According to r²SCAN, Ra3La4O9 (space group R3) has an E_f of -3.24 eV per atom.